rev-vdW-DF2 predicts that HgZr$_{2}$N (Cmcm, orthorhombic) (at the lattice parameters of Zr$_{2}$ZnN) has a density of states within about 0.2 eV of the Fermi energy of 0.472 states/eV per atom.
r2SCAN+D3(BJ) gives ZrHf$_{2}$S$_{4}$Te$_{2}$ (P3m1, trigonal) (at a pressure of 1 GPa) a density of states within about 0.2 eV of the Fermi energy of 0.204 states/eV per atom.
DFT-PBEsol predicts that La3AuAl3Si2 (P-62m) has a density of states within about 0.2 eV of the Fermi energy of 0.478 states/eV per atom, a Hill shear modulus of 33.90 GPa, a VRH-averaged elastic modulus E of 89.09 GPa, a stiffness matrix element C11 of 97.95 GPa, a stiffness matrix element C12 of 70.80 GPa and a stiffness matrix element C13 of 58.29 GPa.
DFT-PBEsol predicts that ZnLuLi (P-62m, hexagonal) has a density of states within about 0.2 eV of the Fermi energy of 0.816 states/eV per atom.
DFT-HSE06 gives TiMg (P4/nmm) (remark: doubtful) a density of states within about 0.2 eV of the Fermi energy of 0.423 states/eV per atom and a mean carrier speed at the Fermi energy of 3.492 10⁵ m/s.
BLYP predicts that Pt2NiAl3 (R3m) (+1% biaxial strain in the (11-20) plane, other dimensions held) has a density of states within about 0.2 eV of the Fermi energy of 0.468 states/eV per atom.
rev-vdW-DF2 gives YCaTeSe (R3m, rhombohedral) a density of states within about 0.2 eV of the Fermi energy of 0.403 states/eV per atom and a mean carrier speed at the Fermi energy of 5.659 10⁵ m/s.
MS1 predicts that MoTiN$_{2}$ (I4$_{1}$/amd, tetragonal) (at the lattice parameters of TiNbN$_{2}$) has a density of states within about 0.2 eV of the Fermi energy of 0.605 states/eV per atom.
OFR2 gives InZn$_{2}$Hf$_{3}$ (P4/mmm, tetragonal) (ε_[001] = +1%, uniaxial) a density of states within about 0.2 eV of the Fermi energy of 0.735 states/eV per atom.
DFT-r2SCAN predicts that La2Ag2SiGa (P3m1) has a density of states within about 0.2 eV of the Fermi energy of 0.747 states/eV per atom, an orientationally averaged unscreened plasma frequency of 2.688 eV, a bare in-plane plasma frequency ω$_{p}$,ab of 3.043 eV, an unscreened plasma frequency along c of 1.777 eV, a ρ$_{0λ}$ averaged over transport directions of 28.71 10⁻¹⁶ Ω m² and an ab-plane ρ × λ of 22.35 10⁻¹⁶ Ω m².
DFT-r2SCAN gives W$_{2}$ZrTa$_{3}$ (P4/mmm, tetragonal) (ε_[001] = +1%, uniaxial) a density of states within about 0.2 eV of the Fermi energy of 0.928 states/eV per atom, a total energy per atom referenced to zero strain of 0.993 meV atom⁻¹ and a uniaxial stress (tension positive) of 1.940 GPa.
r2SCAN+SOC predicts that Zn$_{2}$MnBa$_{2}$As$_{2}$O$_{2}$ (I4/mmm, tetragonal) has a density of states within about 0.2 eV of the Fermi energy of 0.052 states/eV per atom, a largest local spin magnetic moment μ$_{spin}$ of 4.370 μB and a maximum absolute local orbital moment of 0.003 μB.
DFT-PBEsol predicts that GaLa$_{3}$ (I4/mmm, tetragonal) has a density of states within about 0.2 eV of the Fermi energy of 1.213 states/eV per atom, a mean carrier speed at the Fermi energy of 4.016 10⁵ m/s, an orientationally averaged unscreened plasma frequency of 4.692 eV, a bare in-plane plasma frequency ω$_{p}$,ab of 4.848 eV, a ρ$_{0λ}$ averaged over transport directions of 10.17 10⁻¹⁶ Ω m² and an ab-plane ρ × λ of 9.453 10⁻¹⁶ Ω m².
DFT-HSE06 gives ZnSb (P-1, triclinic) a density of states within about 0.2 eV of the Fermi energy of 0.041 states/eV per atom.
revTPSS predicts that MgHf2Rh (P4mm) (at 6 GPa) has a density of states within about 0.2 eV of the Fermi energy of 0.416 states/eV per atom and a mean carrier speed at the Fermi energy of 4.350 10⁵ m/s.
DFT-r2SCAN gives Ga$_{2}$Co$_{2}$LaB (P4/mmm, tetragonal) (shear strain of +3.38% between the [100] and [001] directions) a density of states within about 0.2 eV of the Fermi energy of 0.407 states/eV per atom, a spin polarization around the Fermi energy of 41.34 %, a largest local spin magnetic moment μ$_{spin}$ of 0.917 μB, a total energy per atom referenced to zero strain of 4.778 meV atom⁻¹ and a shear stress component of 2.991 GPa.
DFT-r2SCAN predicts that Ti3Co2Ir3 (P-62m) (-3.6% uniaxial strain along [0001]) has a density of states within about 0.2 eV of the Fermi energy of 0.960 states/eV per atom, a total energy per atom referenced to zero strain of 17.07 meV atom⁻¹ and a uniaxial stress (tension positive) of -10.45 GPa.
HSE12 predicts that Cu6BSn2 (Fm-3m) (remark: doubtful) has a density of states within about 0.2 eV of the Fermi energy of 0.266 states/eV per atom.
DFT-PBEsol predicts that La2BiO2 (I4/mmm) (+3.38% shear strain between [001] and [100]) has a density of states within about 0.2 eV of the Fermi energy of 0.157 states/eV per atom, a total energy per atom referenced to zero strain of 2.058 meV atom⁻¹ and a shear stress component of 0.853 GPa.
AM05 gives MoNb (Pm-3m, cubic) a density of states within about 0.2 eV of the Fermi energy of 0.577 states/eV per atom and a mean carrier speed at the Fermi energy of 8.540 10⁵ m/s.
vdW-DF2 gives W$_{4}$C$_{3}$ (Cmmm, orthorhombic) a density of states within about 0.2 eV of the Fermi energy of 0.360 states/eV per atom.
BEEF-vdW gives SrAlZn2Si2 (P-3m1) a density of states within about 0.2 eV of the Fermi energy of 0.307 states/eV per atom.
DFT-HSE06 gives Cu$_{2}$Sb (Fm-3m, cubic) a density of states within about 0.2 eV of the Fermi energy of 0.299 states/eV per atom and a mean carrier speed at the Fermi energy of 11.41 10⁵ m/s.
DFT (LDA) predicts that Zn$_{2}$FePd$_{3}$ (P4/mmm, tetragonal) has a density of states within about 0.2 eV of the Fermi energy of 0.455 states/eV per atom, a spin polarization around the Fermi energy of -45.40 % and a largest local spin magnetic moment μ$_{spin}$ of 2.828 μB.